We ran r2SCAN+rVV10 on the monoclinic Pd7Se2(001)/α-Pt2Si(112) interface and found that its work of separation is 2.80 J/m², its shortest distance across is 2.30 Å and its contact potential is -0.371 eV.

We ran HSE06 + spin-orbit coupling on a Si0.28125Ge0.71875/Si0.125Ge0.875 heterostructure grown on Ge(001) and found that its electron barrier from the first layer into the second is 0.130 eV, its hole barrier from the first layer into the second is -0.0929 eV, its computed first layer's gap is 0.774 eV and its computed second layer's gap is 0.811 eV.